First-principles data

SrGaSiH (P3m1) / HSE06 hybrid DFT (remark: doubtful: two programs disagree under PBEsol) / hole eff. mass (directional harmonic avg.) 1.166 m_e
Hg2Cd3Se4Te (R3m, No. 160) / HSE06 hybrid DFT (remark: doubtful: the gap is so narrow that the bands may be inverted) / hole eff. mass (directional harmonic avg.) 0.147 m_e
NaNbO2 (P-6m2) / r2SCAN meta-GGA / hole eff. mass (directional harmonic avg.) 0.739 m_e
SbOBr (P4/nmm) / vdW-DF-cx (remark: doubtful: it relaxed to a cell whose proportions differ from the given one's by over 8%) / hole eff. mass (directional harmonic avg.) 0.714 m_e